Calculated properties

CoNi$_3$Al$_4$ (Pmmm), gold on the nickel site (site 2 of 2), on 1 of 12 sublattice sites; PBEsol; density of states within about 0.4 eV of the Fermi level 0.485 states/eV per atom; spin polarisation near the Fermi level 0.03 %; net spin moment of the cell 0.763 μB; largest spin moment on one atom 0.188 μB
Nb$_3$MoCoNiCu$_2$ (Pmm2); r²SCAN+rVV10; density of states within about 0.4 eV of the Fermi level 0.804 states/eV per atom; spin polarisation near the Fermi level 2.84 %; largest spin moment on one atom 1.448 μB
Sr$_3$Pd$_3$Si (P$\bar{1}$), neutral strontium monovacancy (next to 5 Pd and 3 Si), calculated in a cell of 28 atoms; PBEsol; density of states within about 0.4 eV of the Fermi level 0.460 states/eV per atom
MgNi$_4$Zn (F$\bar{4}$3m), silver on the zinc site, on 1 of 4 sublattice sites; HSE06; density of states within about 0.4 eV of the Fermi level 0.613 states/eV per atom
BaZnAlSi2 (I-4m2); r²SCAN; density of states within about 0.4 eV of the Fermi level 0.348 states/eV per atom
HfZr2Se2Te4 (P1), Sb substituting for Te (site 1 of 4), 1 in 16; r²SCAN; density of states within about 0.4 eV of the Fermi level 0.196 states/eV per atom
Zr$_6$MoAg (C2/m), rhenium on the molybdenum site, on 1 of 4 sublattice sites; MS1; density of states within about 0.4 eV of the Fermi level 1.022 states/eV per atom
Y$_2$Pt$_6$P (C2/m); HSEsol; density of states within about 0.4 eV of the Fermi level 0.276 states/eV per atom; shear modulus (Hill average) 64.94 GPa; Young's modulus (Hill average) 175.3 GPa; Poisson's ratio (Hill average) 0.350
pentaniobium trisilicide (I4/mcm); TASK; density of states within about 0.4 eV of the Fermi level 0.367 states/eV per atom
ZrNbTi$_6$Si$_8$ (P2/m), neutral titanium monovacancy (site 3 of 4), calculated in a cell of 32 atoms; HSE06; density of states within about 0.4 eV of the Fermi level 0.430 states/eV per atom
Co$_2$NiCu$_3$ (P3m1); vdW-DF-cx; density of states within about 0.4 eV of the Fermi level 0.933 states/eV per atom; largest spin moment on one atom 1.581 μB
BaPtBiO6 (P312), neutral Cu interstitial, 27-atom cell; LDA; density of states within about 0.4 eV of the Fermi level 0.368 states/eV per atom